Q: What does r2SCAN give for monoclinic Y₂HfTiN₂O₄ [C2, #5]?
A: The volume is 12.3 Å³/atom.

Q: What does r2SCAN-L give for MgLa2HfO6 [R-3]?
A: The electron effective mass is 2.84 m_e.